Calculated properties

According to PBE0-D3(BJ), the gas-phase reaction SnCl3(SMe) → SnCl3 + SMe has a length of the Sn-S bond to the dissociating ligand before dissociation of 2.358 Å, a Wiberg-Mayer bond order to the leaving group (total) of 0.94, a relaxed force constant of the bond that breaks of 213 N/m, a q_Bader(leaving ligand) in the reactant of -0.29 e and an electronic dissociation energy to unrelaxed fragments of 273 kJ/mol.